Computed values

compound & system & method & remark & log10 of the upper-bound bimolecular rate constant in cm³/(molecule·s) at 100 °C (high-pressure limit) & log10 of the upper-bound bimolecular rate constant in cm³/(molecule·s) at 200 °C (high-pressure limit) & log10 of the upper-bound bimolecular rate constant in cm³/(molecule·s) at 300 °C (high-pressure limit) & log10 of the upper-bound bimolecular rate constant in cm³/(molecule·s) at 400 °C (high-pressure limit) \\
\hline
protolysis of Ir(Me-amd)(CO)2 by HI in the gas phase, giving IrI(CO)2 and HMe-amd & HMe-amd: N,N'-dimethylacetamidine, Me-amd: N,N'-dimethylacetamidinate & collision-limit rate theory on r2SCAN-D4//ωB97X-D3(BJ) & the same calculation in ωB97M-V missed its lab check on rates; no saddle was found, and the real rate may be far lower; the pair may be trapped as a complex; a second search found a slower path, over a saddle & -13.2 & -11.7 & -10.8 & -10.2 \\
protolytic elimination of HF from AlH$_2$F + H$_2$ to form AlH$_3$ in the gas phase & - & collision-limit rate theory on CCSD(T)//ωB97X-D3(BJ) & the same calculation in ωB97M-V missed its lab check on rates; no saddle was found, and the real rate may be far lower & -33.7 & -28.4 & -24.9 & -22.5 \\
ligand-exchange pathway from TiHCl$_3$ + BH$_3$ to TiH$_2$Cl$_2$ + BH$_2$Cl in the gas phase & - & collision-limit rate theory on PBE0-D3(BJ)//ωB97X-D3(BJ) & not checked against measurements; no saddle was found, and the real rate may be far lower; the pair may be trapped as a complex & -21.8 & -18.9 & -17.0 & -15.6 \\
gas-phase ligand exchange SnCl2 + (CH3)2NNH2 → Sn(CH3N(CH3)NH)Cl + HCl & - & collision-limit rate theory on CCSD(T)//ωB97X-D3(BJ) & the same calculation in ωB97M-V missed its lab check on rates; no saddle was found, and the real rate may be far lower & -19.5 & -17.7 & -16.5 & -15.7 \\
the gas-phase ligand exchange InF3 + BCl3 → InClF2 + BCl2F & - & collision theory for hard spheres 5 Å across & not checked against measurements; no saddle was found, and the real rate may be far lower & -9.6 & -9.5 & -9.5 & -9.4 \\
gas-phase ligand exchange AlH(CH3CH(CH3)O)(CH3) + BH3 → AlH2(CH3CH(CH3)O) + BH2CH3 & - & collision-limit rate theory on PBE0-D3(BJ)//ωB97X-D3(BJ) & not checked against measurements; no saddle was found, and the real rate may be far lower; the pair may be trapped as a complex & -9.2 & -9.1 & -9.1 & -9.1 \\
the gas-phase protolysis Cu(P(CH3)3)(acac) + N2H4 → Cu(P(CH3)3)(NH2NH) + Hacac & Hacac: acetylacetone (enol), acac: acetylacetonate & collision-limit rate theory on r2SCAN-D4//ωB97X-D3(BJ) & the same calculation in ωB97M-V missed its lab check on rates; no saddle was found, and the real rate may be far lower & -24.2 & -20.8 & -18.5 & -16.9 \\
insertion channel of the gas-phase GeH$_2$ + WCl$_5$ reaction leading to W(GeH$_2$Cl)Cl$_4$ & - & collision theory for hard spheres 5 Å across & not checked against measurements; no saddle was found, and the real rate may be far lower; may be far slower at low pressure & -9.6 & -9.5 & -9.5 & -9.4 \\
gas-phase ligand exchange Co(tmeda)Cl2 + Al(C2H5)3 → Co(tmeda)(C2H5)Cl + Al(C2H5)2Cl & tmeda: tetramethylethylenediamine & collision-limit rate theory on PW6B95-D3(BJ)//ωB97X-D3(BJ) & not checked against measurements; no saddle was found, and the real rate may be far lower; a second search found a slower path, over a saddle & -13.1 & -12.2 & -11.6 & -11.2 \\
the gas-phase protolysis WH3Br2 + H2 → WH4Br + HBr & - & collision-limit rate theory on r2SCAN-D4//ωB97X-D3(BJ) & the same calculation in ωB97M-V missed its lab check on rates; no saddle was found, and the real rate may be far lower; strong spin-orbit coupling is left out & -29.4 & -24.8 & -21.8 & -19.7 \\
protolytic elimination of HCl from TaH(CH$_3$)$_3$Cl + H$_2$ to form TaH$_2$(CH$_3$)$_3$ in the gas phase & - & collision-limit rate theory on PW6B95-D3(BJ)//ωB97X-D3(BJ) & the same calculation in ωB97M-V missed its lab check on rates; no saddle was found, and the real rate may be far lower & -31.1 & -26.1 & -22.8 & -20.5 \\
ligand-exchange pathway from TaH$_3$I$_2$ + BH$_3$ to TaH$_4$I + BH$_2$I in the gas phase & - & collision-limit rate theory on PBE0-D3(BJ)//ωB97X-D3(BJ) & not checked against measurements; no saddle was found, and the real rate may be far lower; the pair may be trapped as a complex & -25.3 & -21.7 & -19.3 & -17.7 \\
ligand-exchange pathway from GaH(CH$_3$)$_2$ + BH$_3$ to GaH$_2$(CH$_3$) + BH$_2$CH$_3$ in the gas phase & - & collision theory for hard spheres 5 Å across & not checked against measurements; no saddle was found, and the real rate may be far lower & -9.2 & -9.1 & -9.1 & -9.1 \\
protolytic elimination of HF from WH$_3$(O)F + H$_2$ to form WH$_4$(O) in the gas phase & - & collision-limit rate theory on PW6B95-D3(BJ)//ωB97X-D3(BJ) & the same calculation in ωB97M-V missed its lab check on rates; no saddle was found, and the real rate may be far lower & -34.2 & -28.6 & -25.0 & -22.4 \\
protolytic elimination of HF from Ga(CH$_3$O)$_2$F + CH$_3$OH to form Ga(CH$_3$O)$_3$ in the gas phase & - & collision-limit rate theory on PW6B95-D3(BJ)//ωB97X-D3(BJ) & the same calculation in ωB97M-V missed its lab check on rates; no saddle was found, and the real rate may be far lower & -14.5 & -13.6 & -13.0 & -12.6 \\